Cs3MnH5 [I4/mcm] / DFT (LDA) / maximum spin magnetic moment on a single atom 4.019 Bohr magnetons
ZrPo [P63/mmc], (10-10) face, 13.0 Å film / r2SCAN+SOC (remark: doubtful: it includes the strain energy of another functional's geometry) / surface energy σ 0.23 J/m2
YSc2ZrSb2 [I4mm], (100) face, 8.3 Å film / HSE12s (remark: doubtful: it includes the strain energy of another functional's geometry) / surface energy σ 1.19 J/m2
SrAg4 [I4/mmm] / r2SCAN+SOC / volume per atom 23.2 A^3/atom
CaLaCo4P4 [P4/mmm], (101) face, 14.2 Å film / rMS-RPBEl / D(E) averaged from about 0.2 eV below to about 0.2 eV above E_F 0.498 states/eV per atom / spin polarization ratio near the Fermi energy 18.06 % / maximum spin magnetic moment on a single atom 0.742 Bohr magnetons
BaPdZnAl [R3m] / DFT-PBEsol / volume per atom 24.0 A^3/atom
Sr2AlInBi4 [Pmma] / DFT-HSE06 / theoretical band gap 0.00 eV
In8As7Sb [P-4m2], Ti(In) (next to 3 As and 1 Sb), 1 in 16 / DFT (LDA) (remark: doubtful: it includes the strain energy of another functional's geometry) / substitution energy 0.48 eV
Cu5Ge [R32], As(Ge), 1 in 4 / revTPSS / D(E) averaged from about 0.4 eV below to about 0.4 eV above E_F 0.299 states/eV per atom
RuIr3 [R-3m], (11-20) surface, 5.4 Å film / DFT-r2SCAN / D(E) averaged from about 0.2 eV below to about 0.2 eV above E_F 1.293 states/eV per atom
Hf5AlPb2 [I4/mcm], (101) face, 9.8 Å film / DFT-r2SCAN / surface energy σ 1.63 J/m2
MoReSn2S8 [P-6m2], Bi substituting for Mo, 1 in 4 / r2SCAN+D3(BJ) (remark: doubtful: the cells may differ in a second way, such as a distortion that only some of them made, so their differences needn't come from the stated change) / D(E) averaged from about 0.4 eV below to about 0.4 eV above E_F 0.208 states/eV per atom
Mo2RuNi [I4/mmm] / DFT-PBEsol / volume per atom 13.5 A^3/atom
Bi2Se3 [R-3c], Ti(Bi), 1 in 12 / DFT-HSE06 (remark: doubtful) / theoretical width of the largest electronic gap close to E_F 1.148 eV [lab value: undoped Bi2Se3 (tetradymite, R-3m): band gap 0.27 eV (298 K)]
LaMnGe [P4/nmm], Ga(Ge), 1 in 8 / DFT-PBEsol (remark: doubtful: it relaxed to a cell whose proportions differ from the given one's by over 8%) / substitution energy 0.72 eV
HfMoO4 [Cmmm], V(Hf)^×, 24-atom cell / DFT-r2SCAN / spin polarization ratio near the Fermi energy 96.90 % / total magnetization of the cell 4 Bohr magnetons / maximum spin magnetic moment on a single atom 0.699 Bohr magnetons
HfNi2Si3 [C2/m], C(i)^×, 48-atom cell, from the pure elements / rev-vdW-DF2 (remark: doubtful: it includes the strain energy of another functional's geometry) / ΔE_f 2.19 eV
Ce2Pd2Cd [P4/mbm], (100) face, 3.8 Å film / SevenNet-0 (machine-learned potential) / surface energy σ 0.89 J/m2
SnGeSi7C3 [Cm] / DFT-r2SCAN / E_f 0.38 eV per atom
GaAl3N3Sb [P3m1] / rVV10 / E_f -0.96 eV per atom
NiAgCu3 [R3m], (11-20) face, 7.8 Å film / DFT-r2SCAN / D(E) averaged from about 0.2 eV below to about 0.2 eV above E_F 0.467 states/eV per atom / spin polarization ratio near the Fermi energy -28.32 % / maximum spin magnetic moment on a single atom 0.747 Bohr magnetons
HfTi3Cu2 [P4mm] / r2SCAN+SOC / D(E) averaged from about 0.2 eV below to about 0.2 eV above E_F 0.479 states/eV per atom
Ru5Pt7 [Cm] / HSE12 / D(E) averaged from about 0.4 eV below to about 0.4 eV above E_F 0.638 states/eV per atom
GaAl5PAs5 [Pmm2] / r2SCAN0 / theoretical width of the largest electronic gap close to E_F 2.859 eV / theoretical energy of the lowest unoccupied state relative to the highest occupied state 2.859 eV
La5SnGe2 [Fmmm], O(i)^×, 32-atom cell, from the pure elements / DFT-PBEsol (remark: doubtful: this method may have relaxed the cell to another structure than the given one) / ΔE_f -5.74 eV
Ti3B4 [C2/m], Cl(B) (9-fold site), 1 in 20 / DFT-PBEsol / substitution energy 2.92 eV
AgInTeSe [P21] / DFT-HSE06 (remark: doubtful: it includes the strain energy of another functional's geometry) / enthalpy of mixing ΔH_mix from the P21 end members AgInTe2 and AgInSe2 12.21 meV/atom
La2Ir4Sn3Ge [P-4m2] / vdW-DF-cx / D(E) averaged from about 0.4 eV below to about 0.4 eV above E_F 0.572 states/eV per atom
La2Ni3AlGe4 [P-4m2] / DFT (LDA) / D(E) averaged from about 0.4 eV below to about 0.4 eV above E_F 0.423 states/eV per atom
Sc4SiSe3 [I4/mmm], Si(Se)^× (site 2 of 2), 32-atom cell, from the pure elements / WC (remark: doubtful: it includes the strain energy of another functional's geometry) / ΔE_f 1.88 eV
In2TeS4 [C2/m] / rev-vdW-DF2 (remark: doubtful: the cell and its end members may not have kept one structure) / enthalpy of mixing ΔH_mix from the C2/m end members In2Te5 and In2S5 -124.8 meV/atom
Ni7Sn [P-6m2], Au(Ni) (site 1 of 3), 1 in 21 / DFT-HSE06 / D(E) averaged from about 0.4 eV below to about 0.4 eV above E_F 0.321 states/eV per atom / spin polarization ratio near the Fermi energy -19.41 % / total magnetization of the cell 14.52 Bohr magnetons / maximum spin magnetic moment on a single atom 0.900 Bohr magnetons